DFT results

4H-SiC (P63mc) with Pb on 1.56% of the Si sites (7.6×10²⁰ cm⁻³), periodic array of neutral dopants, site beside 4 C (hexagonal), at the undoped r2SCAN lattice, site symmetry 3m, no spin-orbit coupling
functional: TASK on r²SCAN geometries
remark: not checked against measurements; another form is close in energy, and other methods may prefer it
conduction band velocity renormalization v/v_undoped at the nominal Fermi level for one electron per dopant (corrected for Brillouin-zone folding): 0.99
unfolded conduction-band spectral weight at the Fermi level expected for one electron per dopant: 92 %
Pb character of the conduction band at the Fermi level corresponding to one electron per dopant: 1.1 %
fraction of the conduction band on the replaced host atom prior to doping, at the filling level for one electron per dopant: 1.1 %